Calculated properties

an Ir adatom on suspended graphene with a double vacancy in which 4 of the edge carbons are substituted by N (where it lands) was studied in r²SCAN+rVV10 (remark: the spin state depends on the k-mesh), where its Hirshfeld atomic spin moment, Ir equals 0.57 μB and its net spin moment equals 1 μB.